Simulation summary

Ba2Au2P (space group C2/m) by r2SCAN+rVV10 -> ħω_p 2.00 eV, Fermi velocity v_F (rms) 2.98 ×10⁵ m/s, ρ·λ 41.7 ×10⁻¹⁶ Ω m², lowest free-carrier plasma energy 1.19 eV, plasma frequency along the direction where it is highest 2.52 eV, electrical resistivity times electron mean free path (ρ·λ) for transport along the best axis 28.1 ×10⁻¹⁶ Ω m²
Ca3SrGeSi3 (space group Pmm2) by DFT (r2SCAN) -> average volume per atom 25.0 Å3/atom
Sc8GeTe4Se3 (space group R-3m) by DFT (r2SCAN) -> mean imaginary part of the interband dielectric function from 800 to 2500 nm 12
NpH2Cl8 (space group C2/m) by r2SCAN+rVV10 -> H–Cl nearest-neighbor distance 1.29 Å, Np–Cl nearest-neighbor distance 2.44 Å
C19H13Br2N3O2 (space group C2/c) by r2SCAN+rVV10 -> m_e* (2° from [001]) 3.7 m0
Zn4ScY (space group P6/mmm) by DFT (r2SCAN) -> resistivity–mean free path product along the worst axis 14.3 ×10⁻¹⁶ Ω m²
VSe4 (space group C2/c) by hybrid DFT (HSE06) -> calculated band gap 1.49 eV
Nb3In2S6 (space group R32) by r2SCAN+rVV10 -> imaginary part of the interband dielectric function at 0.5 eV 4.0, imaginary part of the interband dielectric function at 0.75 eV 5.2, imaginary part of the interband dielectric function at 1 eV 3.1, imaginary part of the interband dielectric function at 1.25 eV 1.3, imaginary part of the interband dielectric function at 1.5 eV 3.9, imaginary part of the interband dielectric function at 2 eV 9.2
PdCs2Cl2F2 (space group Cmmm) by r2SCAN+rVV10 shifted to the HSE06 gap -> RI (long-wavelength limit) 1.69, electronic dielectric constant 2.86, 589 nm refractive index 1.72, birefringence in the long-wavelength limit 0.196, birefringence at a wavelength of 589 nm 0.227, Abbe number (ν_d) 32
Ir2KAs2 (space group I4/mmm) by DFT (r2SCAN) -> abs(C_Q) for As 52.8 MHz, highest ν_NQR(As) 26.4 MHz
Ru5V4Nb (space group P4/mmm) by DFT (r2SCAN) -> mean Bader atomic volume of niobium 14.9 Å3, mean Bader atomic volume of vanadium 9.1 Å3, mean Bader atomic volume of ruthenium 17.6 Å3
Ga9Ag2Mg3 (space group Immm) by DFT (r2SCAN) -> G 15.1 GPa, E 42.1 GPa, Poisson coefficient 0.40, theoretical density 6.02 g/cm^3, bulk modulus (K) 65.8 GPa, elastic anisotropy index Aᵁ 1.9